compound	system	method	remark	result
gaseous SiCl2(OEt)⁻	singlet, anion of: dichloro(ethoxo)silicon	ωB97X-D3(BJ)	-	zero-point energy EZP 2.010 eV
gaseous CoCl2(NHMe2)⁺	quintet, cation of: dichloro(dimethylamine)cobalt	ωB97X-D3(BJ)	-	zero-point energy EZP 2.689 eV
gaseous Hf(MeCp)Me(OMe)⁻	singlet, anion of: methoxo(methyl)(methylcyclopentadienyl)hafnium	ωB97X-D3(BJ)	more diffuse functions might bind the anion more	zero-point energy EZP 5.029 eV
gaseous AuO	name: gold monoxide	ωB97X-D3(BJ)	-	zero-point energy EZP 0.035 eV; vibrational frequency (harmonic) 560 cm⁻¹